## Ir2PdSi2 (P4/mbm)
r2SCAN-L results
electronic DOS in a window of about ±0.4 eV centered on the Fermi energy: 0.340 states/eV per atom

## SrAl6 (P4/mmm)
r2SCAN-L results
electronic DOS in a window of about ±0.4 eV centered on the Fermi energy: 0.299 states/eV per atom

## Hf3Ta2C5 (C2/m), neutral missing hafnium atom (v_Hf) (site 1 of 2), 30-atom simulation cell
MS1 results
electronic DOS in a window of about ±0.4 eV centered on the Fermi energy: 0.175 states/eV per atom

## V4MoAl (P4/mmm), thallium substitutional on aluminum (Tl_Al), 1 out of 4
vdW-DF-C09 results
electronic DOS in a window of about ±0.4 eV centered on the Fermi energy: 0.975 states/eV per atom

## TaNiSi (R-3m), aluminum substitutional on silicon (Al_Si), 1 out of 8
r2SCAN+SOC results
electronic DOS in a window of about ±0.4 eV centered on the Fermi energy: 0.526 states/eV per atom

## L12 TaRh3 (Pm-3m), aluminum substitutional on rhodium (Al_Rh), x_Al = 16.7%
DFT (PBEsol) results
electronic DOS in a window of about ±0.4 eV centered on the Fermi energy: 0.527 states/eV per atom

## γ-TiAl, scandium substitutional on aluminum (Sc_Al), 1 out of 16
r2SCAN meta-GGA results
electronic DOS in a window of about ±0.4 eV centered on the Fermi energy: 0.874 states/eV per atom

## MgNi2Cu3 (P6/mmm)
DFT (PBEsol) results
electronic DOS in a window of about ±0.4 eV centered on the Fermi energy: 0.717 states/eV per atom

## Co3Cu3Sn2 (Pmmm)
DFT (PBEsol) results
electronic DOS in a window of about ±0.4 eV centered on the Fermi energy: 0.969 states/eV per atom
spin polarization ratio near the Fermi energy: -38.53 %
largest single-site spin moment (m_max): 0.852 Bohr magnetons

## NbIrCo2 (P4/mmm), neutral missing niobium atom (v_Nb), 32-atom simulation cell
DFT (PBEsol) results
electronic DOS in a window of about ±0.4 eV centered on the Fermi energy: 1.089 states/eV per atom

## W3FeB3 (Cmcm), vanadium substitutional on tungsten (15-fold site), 1 out of 18
DFT (PBEsol) results
electronic DOS in a window of about ±0.4 eV centered on the Fermi energy: 0.522 states/eV per atom

## NbPd14Au (P4/mmm)
mBEEF results
electronic DOS in a window of about ±0.4 eV centered on the Fermi energy: 1.038 states/eV per atom

## Heusler NbRu2Al, lithium substitutional on aluminum (Li_Al), 1 out of 8
r2SCAN+rVV10 results
electronic DOS in a window of about ±0.4 eV centered on the Fermi energy: 0.348 states/eV per atom

## Y3ZrAs4 (Cmmm), zinc substitutional on arsenic (Zn_As) (next to 4 Y and 2 Zr), 1 out of 16
r2SCAN meta-GGA results
remark: doubtful: the average over energy may be far from the value at the Fermi level itself, and can even change the other way
electronic DOS in a window of about ±0.4 eV centered on the Fermi energy: 0.260 states/eV per atom

## C15 NbCr2, indium substitutional on chromium (In_Cr), 1 out of 16
OFR2 results
electronic DOS in a window of about ±0.4 eV centered on the Fermi energy: 0.945 states/eV per atom

## Co3AgCu2 (Cm)
r2SCAN meta-GGA results
electronic DOS in a window of about ±0.4 eV centered on the Fermi energy: 0.666 states/eV per atom
spin polarization ratio near the Fermi energy: -59.55 %
largest single-site spin moment (m_max): 1.999 Bohr magnetons